First-principles data

- Hf<sub>2</sub>TiS<sub>6</sub> [P-3m1], -0.8% biaxial strain in the (0001) plane: optB88-vdW direction-averaged hole mass m<sub>h</sub> (harmonic mean) 0.577 m0
- Ga<sub>5</sub>Al<sub>3</sub>N<sub>8</sub> [Cm], +2.4% biaxial strain in the (001) plane: PBE direction-averaged hole mass m<sub>h</sub> (harmonic mean) 0.497 m0, E(ε) − E(0) 15.93 meV per atom, mean in-plane stress σ<sub>∥</sub> (positive = tensile) 9.126 GPa
- ordered chalcopyrite ZnSnP<sub>2</sub>: PBE direction-averaged hole mass m<sub>h</sub> (harmonic mean) 0.133 m0, Voigt–Reuss–Hill shear modulus 38.97 GPa, polycrystalline Young's modulus (Hill) 97.40 GPa, elastic modulus C<sub>11</sub> 99.17 GPa, elastic modulus C<sub>12</sub> 47.36 GPa
- GeSi<sub>7</sub> [R3m]: PBEsol direction-averaged hole mass m<sub>h</sub> (harmonic mean) 0.200 m0
- H2CuSiO4 [Pm]: PBEsol direction-averaged hole mass m<sub>h</sub> (harmonic mean) 1.698 m0, largest local magnetic moment (spin contribution) 0.592 Bohr magnetons
- Zn<sub>2</sub>SnGeO<sub>6</sub> [R3], +2.25% biaxial strain in the (0001) plane: PBE (remark: doubtful) direction-averaged hole mass m<sub>h</sub> (harmonic mean) 2.710 m0
- Cd<sub>5</sub>SeTe<sub>4</sub> [R3m], -2.4% biaxial strain in the (0001) plane: optB88-vdW direction-averaged hole mass m<sub>h</sub> (harmonic mean) 0.125 m0
- cubic SrTiO<sub>3</sub> [Pm-3m]: PBEsol (remark: doubtful) direction-averaged hole mass m<sub>h</sub> (harmonic mean) 1.112 m0
- thortveitite-type Cd2As2O7 [C2/m]: PBEsol direction-averaged hole mass m<sub>h</sub> (harmonic mean) 1.607 m0
- rutile TiO<sub>2</sub> [P4<sub>2</sub>/mnm], -3% biaxial strain in the (001) plane: r2SCAN direction-averaged hole mass m<sub>h</sub> (harmonic mean) 1.726 m0, E(ε) − E(0) 24.70 meV per atom, mean in-plane stress σ<sub>∥</sub> (positive = tensile) -12.70 GPa [lab value: unstrained TiO2 (anatase, I41/amd): hole mass 0.8 m_e (298 K)]
- Ge<sub>2</sub>Ga<sub>2</sub>O<sub>5</sub> [P-3m1]: r²SCAN+rVV10 direction-averaged hole mass m<sub>h</sub> (harmonic mean) 1.112 m0
- bridgmanite (MgSiO3) [Pnma], +0.75% uniaxial strain along [100]: mBJ direction-averaged hole mass m<sub>h</sub> (harmonic mean) 1.711 m0